| formula | symmetry | case | functional | remark | result |
|---|---|---|---|---|---|
| DyBiSe3 | R3m | - | HSE06+D3 | 4f moments left out | magnetic moment 0.00 Bohr magnetons per atom |
| ErCuAs2 | P4/nmm | hydrogen interstitial (H_i) | DFT (r2SCAN) | 4f moments left out | interstitial hydrogen binding energy -0.96 eV; relaxation volume of one H interstitial 3.6 Å3; H-induced change in net cell magnetic moment (one atom added) 0.00 μB |
| CdZnSe2 | P-4m2 | - | r2SCAN+rVV10 | - | effective hole mass mh* along the direction of smallest mass 0.58 mₑ; hole effective mass in the heaviest direction 0.73 mₑ; absolute VBM offset between spin channels 0.00 eV; vertical energy spacing from the valence band edge to the next band below 0.00 eV |
| K2SrNb2O7 | I4/mmm | face: (0 0 1) | a learned potential, on slabs that it relaxed and DFT didn't | - | average surface energy of the equilibrium crystal shape from slabs relaxed with a machine-learned potential rather than DFT 0.55 J/m2; Wulff area fraction of the main facet family from slabs relaxed with a machine-learning potential but not with DFT 61 %; flatness of the Wulff construction from slabs optimized with a machine-learned interatomic potential and not with DFT 2.86; elongation of the equilibrium crystal shape from slabs relaxed with a machine-learned potential rather than DFT 1; sphericity Ψ of the Wulff construction from slabs optimized with a machine-learned interatomic potential and not with DFT 0.74; area fraction of {001} facets in the Wulff shape (MLIP-relaxed slabs, no DFT relaxation) 61.4 % |
| CdIn2SiN4 | I-42m | (102) surface | DFT (r2SCAN) | - | ionization potential 5.31 eV |
| Cu3AsSe3S | Cm | - | DFT (r2SCAN) | - | D_calc 5.41 g/cc; energy relative to competing phases 13 meV per atom; cohesive energy Ec 3.35 eV/atom; density of states at the Fermi level 0.20 per eV per atom |
| HfGe2O6 | C2/c | scandium interstitial (Sc_i) | the study of a defect (r2SCAN, against HSE06's band edges) | - | formation energy of the defect with the Fermi level at mid-gap, under growth conditions that favour it 0.59 eV; interstitial formation energy at mid-gap (elemental reference) -5.11 eV |
| Ga3AlP4 | P-43m | Hf on Al's site | the study of a defect in HSE06 (with r2SCAN's lattice and size correction) | - | HSE06 donor ionization energy 0.59 eV; EA − E_VBM of the defect (HSE06) 2.26 eV; deepest defect level from the nearest band edge (HSE06) 0.59 eV |